crystal & space group & case & functional & mean distance to the nearest neighbour [Å] & mean distance from the Hf site to its 3 nearest neighbours [Å] \\
\hline
HfTaVC2 & R3m, #160 & same cell size and shape as TiTaVC2 & DFT-PBEsol & 2.102 & 2.158 \\